- HfSc2N2 (space group Immm): r2SCAN meta-GGA mean atomic volume 13.9 Å³/atom